formula & symmetry & case & functional & remark & isotropic hyperfine parameter a(⁶⁹Ga) [MHz] & ⁶⁹Ga anisotropic hyperfine parameter b (A∥ = a + 2b) [MHz] \\
\hline
wurtzite GaN & - & silver replacing gallium, charge 0, spin 1, about Cs symmetry, nucleus: Ga with 4 N at 1.93 to 1.95 Å, 1.93 Å from the atom with the most spin, mean of 2 alike & DFT-HSE06 & the isotropic part lacks core polarization & -35.1 & -0.52 \\
beta-Ga2O3 & C2/m & S on O's site next to a vacancy of O, charge +1, spin 1/2, on the O site with 3 Ga at a mean 1.91 Å and the O site with 3 Ga at a mean 1.91 Å, about C1 symmetry, nucleus: Ga with 5 O at 1.93 to 2.09 Å and 1 S at 2.37 Å, 4.5 Å from the atom with the most spin & r2SCAN on HSE06 geometries & this charge is never the stable one; the isotropic part lacks core polarization; in a test radical the isotropic part was over 25% off the all-electron value & 133 & 4.22 \\